Calculated properties

HSE06 with spin-orbit coupling predicts that Cs2LiNbSe4 (C2) has a HSE06+SOC band gap of 2.75 eV, a valence-band-edge spin splitting calculated with HSE06 of 8 meV, a HSE06 spin splitting at the conduction band minimum of 3 meV, a HSE06 k-linear spin-splitting coefficient at the CBM of 0.06 eV Å, a Rashba contribution to the spin texture at the conduction band edge (HSE06) of 0.00 % and a single-axis share of the spin texture at the conduction band minimum in HSE06 of 56 %.
HSE06 with spin-orbit coupling gives the Rb-K-Au-Bi compound RbKAuBi (Pbcm, orthorhombic) a HSE06+SOC band gap of 1.37 eV, a valence-band-edge spin splitting calculated with HSE06 of 0.000 meV, a linear spin-splitting coefficient at the valence band maximum (HSE06) of 0.00 eV Å, a HSE06 Rashba fraction of the VBM spin texture of 0.00 %, a HSE06 spin splitting at the conduction band minimum of 0.000 meV and a HSE06 k-linear spin-splitting coefficient at the CBM of 0.00 eV Å.
HSE06 with spin-orbit coupling predicts that the rubidium molybdenum selenide RbMo3Se3 (P63/m, hexagonal) has a HSE06+SOC band gap of 0.39 eV, a valence-band-edge spin splitting calculated with HSE06 of 0.000 meV, a linear spin-splitting coefficient at the valence band maximum (HSE06) of 0.00 eV Å, a HSE06 Rashba fraction of the VBM spin texture of 0.00 %, a HSE06 spin splitting at the conduction band minimum of 0.000 meV and a HSE06 k-linear spin-splitting coefficient at the CBM of 0.00 eV Å.